formula	space group	system	expt.	functional	remark	result
Hg3ZnSeSTe2	Cm	-	-	PET-OMAD-S (machine-learned potential)	-	bulk modulus B<sub>0</sub> 48 GPa
ordered Ta<sub>0.5</sub>Nb<sub>0.5</sub>C	R-3m, rhombohedral	neutral V<sub>Ta</sub> defect, 28-atom cell, from the pure elements	-	SevenNet-0 (machine-learned potential)	-	E<sub>form</sub> 3.51 eV
fluorite CdF2	Fm-3m	-	a = 5.389 Å (fluorite), density = 6.33 g/cm³ (298 K)	PBE	-	a-axis length 5.482 Å; ρ<sub>calc</sub> 6.066 g/cm³; mean nearest-neighbour (NN) spacing 2.374 Å; average bond length from Cd to its 8 closest atoms 2.374 Å
Sn2Pt2Se3S5	-	sheet	-	revPBE	doubtful: it includes the strain energy of another functional's geometry	mixing energy relative to isostructural SnPtS<sub>4</sub> and SnPtSe<sub>4</sub> sheets 16.92 meV atom⁻¹